Calculated properties

Compound  Case  Functional  Remark  Result
the aqueous cleavage of the Si-N bond of Si(OH)2-NH in the ring Si(OH)2NH(SiH2NH) (a cluster model of silicon nitride) by H3PO4  3 further explicit waters, etchant at 1 mol/L, associative path  r2SCAN-D4/SMD//B3LYP-D4  this method missed its lab check; rough, as its top isn't a saddle; ωB97M-V's Si-N barriers are far below those from measured etch rates  effective activation Gibbs energy at 25 °C (maximum rise above the lowest preceding minimum, reactants included) 6.5 kJ/mol; log10 of the per-bond transition state theory rate in s⁻¹ at 25 °C in 1 M etchant 11.7
aqueous-phase hydrolysis by H2O of the Si–O bond of the SiO_xN_y model cluster Si(NH2)3-OSiH3  3 further explicit waters, in pure water, a second alternative to the lowest path found, associative path  PBE0-D3(BJ)/SMD//B3LYP-D4  this method missed its lab check  effective activation Gibbs energy at 25 °C (maximum rise above the lowest preceding minimum, reactants included) 82.2 kJ/mol
aqueous cleavage of the Si-O bond of Si(OH)2-O in the ring Si(OH)2O(SiH2O)4 (a cluster model of SiO2) by HF with H3O⁺  reactants plus 3 explicit H2O, preformed etchant complex conc. 1 M, associative mechanism, alt. to lowest path found  r2SCAN-D4/SMD//B3LYP-D4  this method missed its lab check  effective activation Gibbs energy at 25 °C (maximum rise above the lowest preceding minimum, reactants included) 62.0 kJ/mol
OH⁻-mediated Si–N bond breaking in the Si(OH)3-NH2 cluster model of silicon nitride in water  1 further explicit water, etchant at 1 mol/L, associative path  ωB97M-V/C-PCM//B3LYP-D4  this method missed its lab check; with so few waters the separated reactants lie too high, so the etchant seems too reactive; ωB97M-V's Si-N barriers are far below those from measured etch rates  effective activation Gibbs energy at 25 °C (maximum rise above the lowest preceding minimum, reactants included) 39.2 kJ/mol; log10 of the per-bond transition state theory rate in s⁻¹ at 25 °C in 1 M etchant 5.9
aqueous oxidation of the Si-H bond of SiH(SiH3)2-H (a cluster model of silicon) by H2O2 with H3O⁺  3 extra explicit H2O, preassociated etchant at 1 mol/L, concerted oxidation  PBE0-D3(BJ)/SMD//B3LYP-D4  this method missed its lab check  effective activation Gibbs energy at 25 °C (maximum rise above the lowest preceding minimum, reactants included) 118.4 kJ/mol; lg(k/s⁻¹) per bond from Eyring theory at 25 °C and c(preassociated etchant) = 1 mol/L -7.9
Si-O hydrolysis of Si(OH)3-OHf(OH)3 (Hf silicate cluster) aided by H3PO4(aq)  associative attack at 1 molar etchant, with 3 more water molecules included explicitly  ωB97M-V/SMD//B3LYP-D4  this method missed its lab check; the metal has fewer neighbors than in many solids, so may react far more easily than its film; the metal may hold too few waters; forms with a further bridge, which can be much lower, were left out  effective activation Gibbs energy at 25 °C (maximum rise above the lowest preceding minimum, reactants included) 86.6 kJ/mol; log10 of the per-bond transition state theory rate in s⁻¹ at 25 °C in 1 M etchant -2.4
breaking of the Al–O bond in the [Al(OH)3-OSi(OH)3]⁻ cluster model of aluminum silicate by aqueous HF2⁻  3 extra explicit H2O, [etchant] = 1 M, incoming ligand coordinates to the metal first  r2SCAN-D4/SMD//B3LYP-D4  this method missed its lab check; continuum solvation is poor at so high a charge; the metal has fewer neighbors than in many solids, so may react far more easily than its film; the metal may hold too few waters; ωB97M-V's barriers on metals are below measured ones; forms with a further bridge, which can be much lower, were left out  effective activation Gibbs energy at 25 °C (maximum rise above the lowest preceding minimum, reactants included) 48.3 kJ/mol; log10 of the per-bond transition state theory rate in s⁻¹ at 25 °C in 1 M etchant 4.3
water attack on SiH2F-H with Si–H bond rupture in aqueous media  model with 3 extra explicit waters, reacting associatively in pure water  PBE0-D3(BJ)/SMD//B3LYP-D4  this method missed its lab check  effective activation Gibbs energy at 25 °C (maximum rise above the lowest preceding minimum, reactants included) 61.8 kJ/mol; base-10 logarithm of the per-bond Eyring rate (s⁻¹) in neat water at 25 °C 2.0
aqueous-phase scission of the silicon–oxygen bond in Si(OH)2F-OSiH3 (a molecular model for SiO2) by HF  no further explicit waters, etchant at 1 mol/L, an alternative to the lowest path found, associative path  PBE0-D3(BJ)/SMD//B3LYP-D4  this method missed its lab check; the vibrations don't confirm a saddle  effective activation Gibbs energy at 25 °C (maximum rise above the lowest preceding minimum, reactants included) 98.4 kJ/mol
the aqueous cleavage of the Ti-O bond of TiF3-OTi(OH)3 (a cluster model of TiO2) by F⁻  3 further explicit waters, etchant at 1 mol/L, a path on which the metal first binds the new group  r2SCAN-D4/SMD//B3LYP-D4  this method missed its lab check; the metal has fewer neighbors than in many solids, so may react far more easily than its film; the metal may hold too few waters; ωB97M-V's barriers on metals are below measured ones; forms with a further bridge, which can be much lower, were left out  effective activation Gibbs energy at 25 °C (maximum rise above the lowest preceding minimum, reactants included) 45.2 kJ/mol; log10 of the per-bond transition state theory rate in s⁻¹ at 25 °C in 1 M etchant 4.9
cleavage of the Si–C bond in Si(OSiH3)2(OH)-CH3, a molecular model of low-k organosilicate glass, by aqueous HF  explicit solvation by 3 further H2O, 1 mol dm⁻³ etchant, associative mechanism as an alternative to the lowest route found  LC-ωPBE-D3(BJ)/SMD//B3LYP-D4  this method missed its lab check  effective activation Gibbs energy at 25 °C (maximum rise above the lowest preceding minimum, reactants included) 176.0 kJ/mol
the aqueous cleavage of the Ti-N bond of Ti(OH)3-NHTi(OH)3 (a cluster model of the oxidised surface of a nitride of Ti) by water (helped by NH3)  3 further explicit waters, etchant at 1 mol/L, hydrolysis  PBE0-D3(BJ)/SMD//B3LYP-D4  this method missed its lab check; the metal has fewer neighbors than in many solids, so may react far more easily than its film; the metal may hold too few waters; ωB97M-V's barriers on metals are below measured ones; forms with a further bridge, which can be much lower, were left out  effective activation Gibbs energy at 25 °C (maximum rise above the lowest preceding minimum, reactants included) 28.6 kJ/mol; log10 of the per-bond transition state theory rate in s⁻¹ at 25 °C in 1 M etchant 7.8
the aqueous cleavage of the Si-H bond of Si(SiH3)3-H (a cluster model of silicon) by water (helped by HF)  3 further explicit waters, etchant at 1 mol/L, an alternative to the lowest path found, direct path with no adduct  PBE0-D3(BJ)/SMD//B3LYP-D4  this method missed its lab check  effective activation Gibbs energy at 25 °C (maximum rise above the lowest preceding minimum, reactants included) 147.4 kJ/mol
Si–Si bond-breaking reaction in H2O solution between the OH⁻ anion and an edge Si(OH)F-Si unit of the H-saturated Si10 cage representing a silicon (100) facet  associative attack at 1 molar etchant, with 3 more water molecules included explicitly  PBE0-D3(BJ)/SMD//B3LYP-D4  this method missed its lab check  effective activation Gibbs energy at 25 °C (maximum rise above the lowest preceding minimum, reactants included) 67.0 kJ/mol; log10 of the per-bond transition state theory rate in s⁻¹ at 25 °C in 1 M etchant 1.1
oxidation of the Ge–H bond in the Ge cluster model GeH(GeH3)2-H by H2SO5 in aqueous solution  3 extra explicit H2O, preassociated etchant at 1 mol/L, concerted oxidation  ωB97M-V/C-PCM//B3LYP-D4  this method missed its lab check; B3LYP-D4 and ωB97M-V disagree, so the saddle may be misplaced; probably too high, as this functional overestimates saddles with a long O-O bond; ωB97M-V's barriers for Ge and SiGe are far above those from measured etch rates  effective activation Gibbs energy at 25 °C (maximum rise above the lowest preceding minimum, reactants included) 150.0 kJ/mol; lg(k/s⁻¹) per bond from Eyring theory at 25 °C and c(preassociated etchant) = 1 mol/L -13.5
Si–O bond cleavage in SiH(OSiH3)2–OSiH3 (HSQ cluster model) by OH⁻ in aqueous solution  associative attack at 1 molar etchant, with 3 more water molecules included explicitly  r2SCAN-D4/SMD//B3LYP-D4  this method missed its lab check  effective activation Gibbs energy at 25 °C (maximum rise above the lowest preceding minimum, reactants included) 36.7 kJ/mol; log10 of the per-bond transition state theory rate in s⁻¹ at 25 °C in 1 M etchant 6.4
the aqueous cleavage of the B-F bond of [B(OH)3-F]⁻ by water  3 further explicit waters, in pure water, dissociative path  LC-ωPBE-D3(BJ)/SMD//B3LYP-D4  this method missed its lab check  effective activation Gibbs energy at 25 °C (maximum rise above the lowest preceding minimum, reactants included) 45.9 kJ/mol; base-10 logarithm of the per-bond Eyring rate (s⁻¹) in neat water at 25 °C 4.7
F⁻-induced Si–O bond scission in the SiO2 model cluster Si(OH)2F-OSi(OH)3 in water  associative attack at 1 molar etchant, with 3 more water molecules included explicitly  ωB97M-V/C-PCM//B3LYP-D4  this method missed its lab check  effective activation Gibbs energy at 25 °C (maximum rise above the lowest preceding minimum, reactants included) 60.6 kJ/mol; log10 of the per-bond transition state theory rate in s⁻¹ at 25 °C in 1 M etchant 2.2
the aqueous cleavage of the Ge-Si bond of Ge(SiH3)(OH)2-SiH3 (a cluster model of SiGe) by H3PO4  3 further explicit waters, etchant at 1 mol/L, an alternative to the lowest path found, direct path with no adduct  ωB97M-V/C-PCM//B3LYP-D4  this method missed its lab check; ωB97M-V's barriers for Ge and SiGe are far above those from measured etch rates  effective activation Gibbs energy at 25 °C (maximum rise above the lowest preceding minimum, reactants included) 158.8 kJ/mol
F⁻-induced Si–N bond scission in the SiBN model cluster Si(OH)3-NHBH2 in water  associative attack at 1 molar etchant, with 3 more water molecules included explicitly  ωB97M-V/C-PCM//B3LYP-D4  this method missed its lab check; ωB97M-V's Si-N barriers are far below those from measured etch rates  effective activation Gibbs energy at 25 °C (maximum rise above the lowest preceding minimum, reactants included) 84.2 kJ/mol; log10 of the per-bond transition state theory rate in s⁻¹ at 25 °C in 1 M etchant -2.0
aqueous Ge(OGeH3)(OH)2-OGeH3 + H2O2 reaction (Ge–O cleaved, etchant O–O bond preserved, GeO2 cluster model)  associative attack at 1 molar etchant, with 3 more water molecules included explicitly  ωB97M-V/C-PCM//B3LYP-D4  this method missed its lab check; a lower path may exist  effective activation Gibbs energy at 25 °C (maximum rise above the lowest preceding minimum, reactants included) 79.8 kJ/mol; log10 of the per-bond transition state theory rate in s⁻¹ at 25 °C in 1 M etchant -1.2
the aqueous cleavage of the Si-O bond of SiF3-OSi(CH3)3 (a cluster model of a silylated oxide or low-k film) by HF with H3O⁺  3 further explicit waters, etchant at 1 mol/L, its parts already together, associative path  ωB97M-V/C-PCM//B3LYP-D4  this method missed its lab check  effective activation Gibbs energy at 25 °C (maximum rise above the lowest preceding minimum, reactants included) 80.7 kJ/mol; lg(k/s⁻¹) per bond from Eyring theory at 25 °C and c(preassociated etchant) = 1 mol/L -1.3
the aqueous cleavage of the Si-N bond of Si(OH)2-NH in the ring Si(OH)2NH(SiH2NH)2 (a cluster model of silicon nitride) by HF with H3O⁺  3 further explicit waters, etchant at 1 mol/L, its parts already together, an alternative to the lowest path found, associative path  LC-ωPBE-D3(BJ)/SMD//B3LYP-D4  this method missed its lab check; rough, as a constrained structure stands in for a saddle; ωB97M-V's Si-N barriers are far below those from measured etch rates  effective activation Gibbs energy at 25 °C (maximum rise above the lowest preceding minimum, reactants included) 23.3 kJ/mol
the aqueous cleavage of the Si-O bond of Si(OSiH3)2F-OSiH3 (a cluster model of SiO2) by HF with acetic acid  3 further explicit waters, etchant at 1 mol/L, its parts already together, an alternative to the lowest path found, associative path  ωB97M-V/SMD//B3LYP-D4  this method missed its lab check  effective activation Gibbs energy at 25 °C (maximum rise above the lowest preceding minimum, reactants included) 45.9 kJ/mol
Si-Si scission by OH⁻(aq) (Si model cluster: SiH2F-SiH3)  explicit solvation by 3 further H2O, 1 mol dm⁻³ etchant, associative mechanism as an alternative to the lowest route found  ωB97M-V/C-PCM//B3LYP-D4  this method missed its lab check; rough, as a constrained structure stands in for a saddle  effective activation Gibbs energy at 25 °C (maximum rise above the lowest preceding minimum, reactants included) 38.5 kJ/mol
F⁻-induced Si–N bond scission in the SiCN model cluster Si(NH2)3-N(CH3)SiH3 in water  associative attack at 1 molar etchant, with 3 more water molecules included explicitly  PBE0-D3(BJ)/SMD//B3LYP-D4  this method missed its lab check; ωB97M-V's Si-N barriers are far below those from measured etch rates  effective activation Gibbs energy at 25 °C (maximum rise above the lowest preceding minimum, reactants included) 73.7 kJ/mol; log10 of the per-bond transition state theory rate in s⁻¹ at 25 °C in 1 M etchant -0.1
Si–Si bond scission in Si(SiH3)F2-SiH3 (Si cluster model) by aqueous F⁻ in the presence of NH4⁺  reactants plus 3 explicit H2O, preformed etchant complex conc. 1 M, associative mechanism, alt. to lowest path found  LC-ωPBE-D3(BJ)/SMD//B3LYP-D4  this method missed its lab check; rough, as a constrained structure stands in for a saddle  effective activation Gibbs energy at 25 °C (maximum rise above the lowest preceding minimum, reactants included) 80.6 kJ/mol
aqueous cleavage of the Si-Si bond of Si(OSiH3)2(SiH3)-SiH3 (a cluster model of silicon under its native oxide) by water  microsolvated by 3 additional waters, in pure water, associative channel, not the lowest located  ωB97M-V/SMD//B3LYP-D4  this method missed its lab check  effective activation Gibbs energy at 25 °C (maximum rise above the lowest preceding minimum, reactants included) 93.7 kJ/mol
aqueous cleavage of the Hf-O bond of Hf(OH)3-OAl(OH)2(H2O) (a cluster model of doped or mixed HfO2) by H2O2 (keeping its O-O bond)  3 extra explicit H2O, [etchant] = 1 M, incoming ligand coordinates to the metal first  LC-ωPBE-D3(BJ)/SMD//B3LYP-D4  this method missed its lab check; the metal has fewer neighbors than in many solids, so may react far more easily than its film; the metal may hold too few waters; ωB97M-V's barriers on metals are below measured ones; forms with a further bridge, which can be much lower, were left out  effective activation Gibbs energy at 25 °C (maximum rise above the lowest preceding minimum, reactants included) 49.6 kJ/mol; log10 of the per-bond transition state theory rate in s⁻¹ at 25 °C in 1 M etchant 4.1
breaking of the B–F bond in aqueous [B(OH)F2-F]⁻ by the OH⁻ ion  dissociative route in 1 M etchant with 3 extra explicit solvent waters  PBE0-D3(BJ)/SMD//B3LYP-D4  this method missed its lab check; continuum solvation is poor at so high a charge  effective activation Gibbs energy at 25 °C (maximum rise above the lowest preceding minimum, reactants included) 86.1 kJ/mol; log10 of the per-bond transition state theory rate in s⁻¹ at 25 °C in 1 M etchant -2.3
attack of aqueous HF2⁻, accompanied by NH4⁺, that breaks the Ge–Ge bond of the Ge cluster model GeH2(GeH3)-GeH3  3 additional explicit water molecules, 1 M preassociated etchant, direct pathway without an adduct, not the lowest pathway found  ωB97M-V/C-PCM//B3LYP-D4  this method missed its lab check; rough, as a constrained structure stands in for a saddle; ωB97M-V's barriers for Ge and SiGe are far above those from measured etch rates  effective activation Gibbs energy at 25 °C (maximum rise above the lowest preceding minimum, reactants included) 169.0 kJ/mol
ethylenediamine-assisted hydrolysis of the Si–N bond in the silicon nitride cluster model Si(NH2)3-N(SiH3)2 in aqueous solution  1 M etchant plus 3 more explicit water molecules, associative channel, second alternative to the lowest channel identified  LC-ωPBE-D3(BJ)/SMD//B3LYP-D4  this method missed its lab check; ωB97M-V's Si-N barriers are far below those from measured etch rates  effective activation Gibbs energy at 25 °C (maximum rise above the lowest preceding minimum, reactants included) 93.2 kJ/mol